Q: What does r2SCAN give for tantalum diantimonide (space group I4/mcm, tetragonal)?
A: The minimum Sb–Sb interatomic distance is 2.89 Å and the minimum Ta–Ta interatomic distance is 2.92 Å.

Task: estimate the r2SCAN shifted to the HSE06 gap result for Li3Y3SnS8 (space group R-3m).
Answer: calculated optical absorption onset relative to Eg 0.19 eV, direct absorption edge (α = 10 μm⁻¹) 3.46 eV, α_direct at λ = 589 nm 1.5 per μm and ideal solar cell efficiency η (thickness L = 0.5 μm, direct absorption) 19.9 %

Task: estimate the r2SCAN+rVV10 result for C15H15NO3S (space group P-1).
Answer: S NQCC (absolute value) 9.78 MHz and max. NQR freq. (S) 4.95 MHz

Q: What does r2SCAN give for BePaPt (space group P6₃/mmc, hexagonal)?
A: The EFG tensor eigenvalue Vzz for Be is 0.63 ×10²¹ V/m², the η of the EFG at Be is 0.00, the Be NQCC (absolute value) is 0.803 MHz and the max. NQR freq. (Be) is 0.402 MHz.

Q: What does r2SCAN give for CaGa₆Ir₄ (space group I-42m, tetragonal)?
A: The plasma frequency is 2.53 eV, the vF,rms is 2.88 ×10⁵ m/s, the bulk resistivity × electron mean free path is 25.2 ×10⁻¹⁶ Ω m², the smallest intraband plasma frequency is 2.30 eV, the maximum Drude plasma frequency is 2.92 eV and the ρ × λ (best axis) is 20.0 ×10⁻¹⁶ Ω m².

Task: estimate the r2SCAN result for AlCo₃Ni₁₂ (space group P4/mmm, tetragonal).
Answer: site-resolved magnetic moment (Al) -0.04 Bohr magnetons

Q: What does r2SCAN+rVV10 give for AgBr₆Zr (space group C2/m, monoclinic)?
A: The [101] hole mass is 1.0 m_0, the hole effective mass along b is 3.5 m_0 and the hole effective mass at 2° from [10−1] is 4.4 m_0.

Task: estimate the r2SCAN result for La3Y2Co2 (space group C2/m).
Answer: stiffness matrix element C11 51.0 GPa, stiffness matrix element C12 27.5 GPa, stiffness matrix element C13 25.3 GPa, stiffness matrix element C22 73.5 GPa, stiffness matrix element C23 23.8 GPa and stiffness matrix element C33 51.5 GPa

Q: What does r2SCAN give for BaRhSi3 (space group I4mm)?
A: The reflectance trough wavelength is 430 nm and the reflectance at the dip minimum is 42 %.

Q: What does HSE06 give for Cs₂RhS₄V (space group Fddd, orthorhombic)?
A: The calculated minimum direct energy gap is 1.49 eV.

Task: estimate the HSE06 result for Br₆CoMnRb₂ (space group P-1, triclinic).
Answer: maximum absolute local magnetic moment on Mn (atomic-sphere integration) 4.51 Bohr magnetons and maximum absolute local magnetic moment on Co (atomic-sphere integration) 2.65 Bohr magnetons

Task: estimate the HSE06 result for As₃CsHf₂O₁₂ (space group R-3c, rhombohedral).
Answer: calculated minimum direct energy gap 6.48 eV, calculated Eg^SOC 6.49 eV and calculated direct gap Eg,dir with spin-orbit coupling included 6.49 eV